## the reaction AlCl2I* → AlClI* + Cl* on Al-terminated D023-ZrAl3(110)
rev-vdW-DF2 results
Al-Cl distance in the transition state (breaking bond): 2.99 Å
magnitude of the transition state's imaginary frequency (rigid slab): 75 cm-1
net Bader charge on the adsorbate in the transition state: -1.44 e
zero-point correction to the forward barrier: -0.01 eV

## the reaction Al(dmap)Cl* → Al(dmap)* + Cl* on Al/Cu-terminated θ-CuAl2(101), dmap: 1-dimethylamino-2-propoxide
rev-vdW-DF2 results
Al-Cl distance in the transition state (breaking bond): 3.06 Å
magnitude of the transition state's imaginary frequency (rigid slab): 82 cm-1
net Bader charge on the adsorbate in the transition state: -0.28 e
zero-point correction to the forward barrier: -0.02 eV